Simulation summary

hexagonal BaTiS<sub>3</sub> (P6<sub>3</sub>/mmc) / r2SCAN / abs. cross section per particle volume (small sphere in water, 400–700 nm): 11 μm²/μm³ / abs. cross section per particle volume (small sphere in water, 700–1350 nm): 4.0 μm²/μm³
Y<sub>6</sub>GaS<sub>5</sub> (C2/m) / r2SCAN / abs. cross section per particle volume (small sphere in water, 400–700 nm): 28 μm²/μm³ / abs. cross section per particle volume (small sphere in water, 700–1350 nm): 14 μm²/μm³
NbPtZn (P63/mmc) / r2SCAN / abs. cross section per particle volume (small sphere in water, 400–700 nm): 10 μm²/μm³ / abs. cross section per particle volume (small sphere in water, 700–1350 nm): 2.8 μm²/μm³
Hf<sub>2</sub>CuAl (Amm2) / r2SCAN / abs. cross section per particle volume (small sphere in water, 400–700 nm): 20 μm²/μm³ / abs. cross section per particle volume (small sphere in water, 700–1350 nm): 6.5 μm²/μm³